Compound  Space group  Case  Method  Result
BaSrCl4  P4/mmm  Cs substituting for Ba, 25% Cs  DFT (PBEsol)  lattice constant a 4.991 Å; lattice constant c 7.300 Å; mean distance from the doped site to its 8 nearest neighbours 3.322 Å; change in volume per atom 2.490 %
monoclinic CoCu4  C2/m, monoclinic  Ni atom occupying a Cu lattice site (next to 2 Co and 10 Cu), doped with 12.5% nickel  DFT (PBEsol)  lattice constant a 8.309 Å; lattice constant b 2.469 Å; lattice constant c 6.133 Å; mean distance from the doped site to its 12 nearest neighbours 2.495 Å; change in volume per atom -0.900 %